1. C at the 22° (10 -9 -1 7)/(5 -11 6 7) asymmetric GB in hcp Ru, minimum-energy arrangement found, solute density 3.37 atoms nm⁻²: DFT (PBEsol) (remark: not checked against measurements) E_seg relative to the most stable site in bulk Ru, averaged per solute atom (negative if bound) -1.67 eV
2. Si(OH)₃-OB(OH)₂ + HF₂⁻ reaction in water (Si–O cleavage, borosilicate glass cluster model), 3 additional explicit water molecules, 1 M etchant, associative mechanism: r2SCAN-D4/SMD//B3LYP-D4 (remark: this method missed its lab check) Gibbs free energy of association of the separated reactants into the reactant complex at 25 °C -4.3 kJ mol⁻¹, G_rel of the 1st TS (forming Si–F bond, 25 °C, zero at separated reactants) 27.8 kJ mol⁻¹, relative free energy ΔG of the adduct IM1 at 25 °C (separated reactants taken as zero) 12.5 kJ mol⁻¹, G(TS2) − G(separated reactants) for H transfer at 25 °C 19.1 kJ mol⁻¹, ΔG of the second intermediate vs. separated reactants (adduct, 25 °C) 17.3 kJ mol⁻¹, relative Gibbs energy of TS3 (Si-O scission, 25 °C, separated reactants = 0) 26.0 kJ mol⁻¹
3. a-InGaZnO (In:Ga:Zn = 2:2:1), O atom (bonded to 1 In and 2 Ga at 1.84 to 2.09 Å), quenched, defect-free, sample ID 2: LAK on r2SCAN geometries (remark: such values missed their lab check; a learned potential made the glass) ¹⁷O quadrupolar coupling constant C_Q 5.67 MHz
4. lone Ru adatom on the Pd-alloyed Ta(110) surface, with Pd in 25% of top-layer sites: transition-state theory on r2SCAN+rVV10 (remark: not checked against measurements; the added element's arrangement is assumed) hopping rate per path in the easiest direction at 25 °C 4e-07 s⁻¹, hopping rate per path in the easiest direction at 100 °C 0.0024 s⁻¹, hopping rate per path in the easiest direction at 250 °C 47 s⁻¹, hopping rate per path in the easiest direction at 400 °C 11000 s⁻¹
5. oxygen interstitial defect in amorphous In-Ga-Zn oxide of metal composition In:Ga:Zn = 10:1:1, at a site where it rests at charge 0 as a peroxide ion, with O bonded to Ga at 1.86 Å, In at 2.40 Å, and O bonded to Zn at 2.19 Å, In at 2.20 Å, In at 2.22 Å, Fermi level at the conduction band minimum, against ½O2: hybrid DFT (HSE06) (remark: a learned potential made the glass; not checked against measurements, and a related check on crystals missed; one site in one model) energy of formation for charge state 0 1.01 eV, energy of formation for charge state -2 -0.82 eV
6. Nb (space group Im-3m), slip by 1/2[1-11] on the (110) plane: RPBE on r2SCAN geometries (remark: not checked against measurements) unstable stacking-fault energy, relaxed only along the normal 633 mJ/m²
7. gaseous WF5(NHMe), name: pentafluoro(methylamido)tungsten: ωB97M-V//ωB97X-D3(BJ) energy of the relaxed anion relative to the anion at the neutral geometry -0.48 eV
8. hydrogen interstitial in low-density a-InGaZnO₄ with a density of 5.53 g cm⁻³, average of 4 sites, each coordinated by 2 In: hybrid DFT (HSE06) (remark: a learned potential made the glass; probably too shallow; leaves out levels buried in the valence band) ε_occ(H) − E_CBM, q = -1 -2.17 eV
9. CaNi2Si2 (space group I4/mmm), (100) top surface, current in that plane and perpendicular to [010], single crystal with fully diffuse surfaces: r2SCAN + a Boltzmann size-effect model (remark: not checked against measurements; its bulk resistivity comes from a calculation that missed its lab check) line resistivity at 295 K (5 nm CD, aspect ratio 1) 26.9 μΩ-cm, line resistivity at 295 K (10 nm CD, aspect ratio 1) 19.6 μΩ-cm, line resistivity at 295 K (20 nm CD, aspect ratio 1) 15.7 μΩ-cm
10. monoclinic HfO₂ (space group P2₁/c), titanium in an interstitial position, charge +1, spin 1/2, about Ci symmetry, nucleus: Ti with 6 O at 2.02 to 2.52 Å and 2 Hf at 2.51 Å, part of the defect and with the most spin: r2SCAN on HSE06 geometries integrated spin magnetization in the atom's Voronoi volume 0.659 electrons
11. m-ZrO₂, tellurium incorporated on the oxygen sublattice, at the O site with 4 Zr neighbors (average distance 2.21 Å), spin moment 0 μB in the +6 charge state and 1 μB in the +5 charge state: HISS (remark: it has rearranged away from the named sites; one charge is never the lowest (negative U); an unsure charge correction; one vibration describes it poorly; the host also self-traps holes; such barriers missed their lab check, and real ones can be far lower) hole capture barrier Eb (classical, CCD, initial charge state q = +5) 0.03 eV, Marcus barrier for hole capture in charge state +5 0.00 eV
12. Zn and Zr co-doped wurtzite AlN (16.7% and 16.7% of cation sites, respectively), cell and ions relaxed to zero stress, single Al₃₂Zn₈Zr₈N₄₈ SQS cell: hybrid DFT (HSE06) (remark: this method missed its lab check) computed band-gap energy (counting any defect levels) 3.08 eV